Calculated properties

crystal, space group, method, remark, result
rhombohedral MnTi4(PO4)6, "R-3, #148", r2SCAN+U, the magnetic order is undecided, maximum on-site magnetic moment 4.37 μB; μ0M 0.13 T; min(E_non-FM) − EFM 0.0 meV per magnetic atom
monoclinic FeCoB2, "P2_1/m, #11", r2SCAN, -, maximum on-site magnetic moment 1.88 μB; μ0M 0.00 T; magnitude of the spin polarisation of the Fermi-level density of states 0.00 %; min(E_non-FM) − EFM -46 meV per magnetic atom
Mg6VO8, I4/mmm, r2SCAN+U, -, maximum on-site magnetic moment 0.78 μB; μ0M 0.00 T; min(E_non-FM) − EFM -1 meV per magnetic atom
Gd2Mo3O12, C2/c, r2SCAN+U+rVV10, the magnetic order is undecided, maximum on-site magnetic moment 6.88 μB; μ0M 0.71 T; min(E_non-FM) − EFM 0.0 meV per magnetic atom
Zr6ReBi2, P-62m, r2SCAN, the magnetic order is undecided, maximum on-site magnetic moment 0.09 μB; μ0M 0.03 T; magnitude of the spin polarisation of the Fermi-level density of states 12 %
RbO3, P21/c, HSEsol, the magnetic order is undecided, maximum on-site magnetic moment 0.29 μB; μ0M 0.00 T; min(E_non-FM) − EFM 0.0 meV per magnetic atom
Ba3DyRuIrO9, P63mc, r2SCAN, 4f moments left out, maximum on-site magnetic moment 1.12 μB; μ0M 0.00 T; min(E_non-FM) − EFM -17 meV per magnetic atom
cubic Ni2InO4, "Fd-3m, #227", r2SCAN, -, maximum on-site magnetic moment 1.32 μB; μ0M 0.46 T; magnitude of the spin polarisation of the Fermi-level density of states 100 %; min(E_non-FM) − EFM 10 meV per magnetic atom